Computed values

orthorhombic Ta3NbN4 [Pmm2, #25] by SevenNet-0 (machine-learned potential) → Hill shear modulus 151.8 GPa, modulus of elasticity (Hill average) 395.1 GPa, Hill-averaged Poisson ratio 0.302, isotropic aggregate V_P 6.396 km s⁻¹, polycrystalline transverse sound velocity 3.408 km s⁻¹, elastic Debye temperature θ_D 509.9 K
tetragonal MgSeO4 [I-4, #82] by SevenNet-l3i5+D3(BJ) (machine-learned potential) → Hill shear modulus 5.79 GPa, modulus of elasticity (Hill average) 14.66 GPa, c11 22.88 GPa, c12 -2.22 GPa, c13 9.57 GPa, c33 16.51 GPa